Simulation summary

r²SCAN+rVV10 gives Cl replacing S (Cl_S) in hexagonal BeZn2STe2 (space group P6_3mc) (1 out of 8) (remark: doubtful: the moment doesn't fit the electron count, so bands are partly filled on this k-mesh) a total spin magnetic moment of the cell of 0.556 Bohr magnetons and a largest local magnetic moment (spin contribution) of 0.037 Bohr magnetons. rSCAN predicts that Au substituting for P in Mg2PN3 (space group Cmc21) (16.7% Au) has a total spin magnetic moment of the cell of 2 Bohr magnetons and a largest local magnetic moment (spin contribution) of 0.464 Bohr magnetons.